First-principles data

With r²SCAN, we obtain for Au on Mg's site in MgO (Fm-3m) (remark: the spin is unsure) an on-site magnetic moment of Au in the +1 charge state, integrated over the PAW sphere of 0.87 μ_B and an on-site magnetic moment of Au in the 0 charge state, integrated over the PAW sphere of 0.52 μ_B.